Computed values

[r²SCAN+U+rVV10] tetragonal K2MoCl6 (potassium molybdenum chloride) (I4/m, no. 87): heat of formation = -1.68 eV/atom; vs observed: K2MoCl6 (Fm-3m): formation enthalpy = -1475 kJ/mol (single crystal, 298 K)
[r2SCAN] C15 LuIr2: calculated E_g = 0.00 eV; vs observed: band gap = 0 eV (C15, a metal, no gap)
[r2SCAN] orthorhombic FeAuF4 (iron gold fluoride) (Pmna, no. 53): μ_0M (r2SCAN) = 0.00 T
[PBEsol+DMFT at 600 K] monoclinic Li9Fe5O14 (lithium iron oxide) (C2/m, no. 12), double counting: following, kelvin: 600: proportion of states on the magnetic ions at that gap's poorer edge = 0.0 %